Calculated properties

1. α-cristobalite SiO2(101) with 4.9 single silanols per nm², reaction O-H* + Ti(OMe)4 → O-Ti(OMe)3* + MeOH (first ligand exchange), 1.63 nm² cell: rev-vdW-DF2//r2SCAN+rVV10 (remark: not checked against measurements) adsorption energy before reaction (negative if bound) -0.92 eV, reaction energy (from the separated reactants to the separated products) -0.62 eV, reaction energy (from the separated reactants to the separated products, at the best site found) -0.77 eV, reaction energy (from the separated reactants to the adsorbed products, before desorption) -1.39 eV, desorption energy of the gaseous product 0.77 eV